DFT results

transition-state theory on PBE0-D3(BJ) run on the gas-phase reaction MoO2Cl2 + SiH4 → MoO2HCl + SiH3Cl (remark: not checked against measurements) finished: log10 of the pseudo-first-order rate constant in s⁻¹ at 100 Pa of co-reactant and 200 °C = -8.1, log10 of the pseudo-first-order rate constant in s⁻¹ at 100 Pa of co-reactant and 300 °C = -6.1, log10 of the pseudo-first-order rate constant in s⁻¹ at 100 Pa of co-reactant and 400 °C = -4.8
rev-vdW-DF2 run on α-cristobalite SiO2(101) slab bearing 4.9 single silanols (≡Si-OH) per square nanometer of surface, band of the O-H stretch of hydrogen-bonded OH bonded to Si (one mode per cell) at the reacting site before the step Hf-O-H* + SiH3(NiPr2) → Hf-O-SiH3* + HNiPr2 (earlier: HfCl4 binds at O-H and loses Cl as HCl, then H2O replaces the grafted group's Cl with OH, releasing HCl (three times)), 1.6 nm² surface cell (remark: such values missed their lab check in r2SCAN+rVV10) finished: harmonic vibrational frequency = 3229 cm^-1